r²SCAN run on Ag2AuAlF6 (silver gold aluminum fluoride) in #12, T = 300 K finished: median vg of heat-carrying phonons along the direction of lowest κ = 1.1 km/s, median lifetime of phonons carrying heat along the worst-conducting direction = 4.6 ps
r²SCAN run on NASICON-type AgHf2O12P3 finished: rms vibrational amplitude of silver in the c direction at 298 K = 0.089 Å, u_rms,⊥c(Ag, 298 K) = 0.396 Å, rms vibrational amplitude of hafnium in the c direction at 298 K = 0.064 Å, u_rms,⊥c(Hf, 298 K) = 0.071 Å, rms vibrational amplitude of phosphorus in the c direction at 298 K = 0.080 Å, u_rms,⊥c(P, 298 K) = 0.071 Å
r2SCAN+U run on CdCrF6 (cadmium chromium fluoride) in #148 finished: phonon cut-off frequency ν_max = 707 cm-1, ωLO,max at Γ = 699 cm-1, phonon band center = 286 cm-1, first-moment Debye temperature = 548 K, width of the widest forbidden frequency range between phonon bands = 46 cm-1, zero-point vibrational energy (ZPVE) = 53.1 meV atom⁻¹
r2SCAN+U run on B4Mn3O12Y in #146, T = 600 K finished: a-axis lattice thermal conductivity of a single 100 nm grain = 2.3 W/(m·K), lattice thermal conductivity along the b axis within a single 100 nm grain = 2.3 W/(m·K), c-axis κph within one 100 nm crystallite = 2.1 W/(m·K)